Calculated properties

crystal & symmetry & system & theory & RPBE formation energy with respect to the mixture of competing phases [meV atom⁻¹] \\
\hline
CuZr2Sb3 & No. 115 & compare: mixture & RPBE against the same mixture & 48 \\
Be2TaB2 & No. 139 & compare: mixture & RPBE against the same mixture & 40 \\